Calculated properties

Si2N2O (space group Cmc21), (010) surface, 8.3 Å film; DFT (PBE); ionisation energy 6.6 eV
low cristobalite (silicon(IV) oxide), (001) surface plane, d<sub>slab</sub> = 8.8 Å; DFT (PBEsol); ionisation energy 8.1 eV; vs experiment: SiO2 (amorphous): ionisation energy 9.4 eV
chalcopyrite cadmium tin diarsenide, (110) surface plane, d<sub>slab</sub> = 6.5 Å; DFT (PBE); ionisation energy 4.9 eV
SnSiO<sub>4</sub> (space group Cmmm), (010) surface plane, d<sub>slab</sub> = 9.7 Å; HSE06 hybrid DFT; ionisation energy 8.1 eV
rhombohedral chromic bromide, sheet, number of layers: 2; rev-vdW-DF2; ionisation energy 6.3 eV
hexagonal gallium monotelluride, sheet, number of layers: 4; PBE+D3(BJ); ionisation energy 4.6 eV; vs experiment: GaTe (C2/m): ionisation energy 4.95 eV
InGaN<sub>2</sub> (space group R3m), (11-20) surface plane, d<sub>slab</sub> = 6.8 Å; DFT (PBE); ionisation energy 5.4 eV
ScSb<sub>3</sub>SeTe<sub>5</sub> (space group Cm), sheet, 1-layer; DFT-LDA (remark: doubtful); ionisation energy 4.8 eV
Cd<sub>6</sub>S<sub>3</sub>TeSe<sub>2</sub> (space group P31m), (10-10) surface plane, d<sub>slab</sub> = 13.0 Å; r2SCAN meta-GGA; ionisation energy 6.0 eV
Ga<sub>3</sub>AlN<sub>4</sub> (space group P3m1), (11-20) surface plane, d<sub>slab</sub> = 6.3 Å; DFT (PBEsol); ionisation energy 5.9 eV
tetragonal hafnium(IV) oxide, (100) surface plane, d<sub>slab</sub> = 7.1 Å; HSE03; ionisation energy 6.6 eV
Si<sub>2</sub>CGe (space group Pmn2<sub>1</sub>), (100) surface plane, d<sub>slab</sub> = 10.1 Å; r2SCAN meta-GGA; ionisation energy 5.1 eV
sodium lanthanum oxide (space group I4<sub>1</sub>/amd), (001) surface plane, d<sub>slab</sub> = 11.4 Å; DFT (PBE); ionisation energy 3.3 eV
2H-SiGe, (11-20) surface plane, H-terminated 7.8 Å slab; HSE06@PBE; ionisation energy 5.1 eV
hexagonal trirubidium antimonide, (0001) surface plane, d<sub>slab</sub> = 16.7 Å; HSE06@PBE; ionisation energy 2.5 eV; vs experiment: Rb3Sb (P63/mmc): ionisation energy 2.2 eV (film, effective photoemission threshold of photocathode)
Sb<sub>4</sub>Se<sub>3</sub>Te<sub>3</sub> (space group Cm), sheet, 1-layer; DFT-LDA (remark: doubtful); ionisation energy 5.1 eV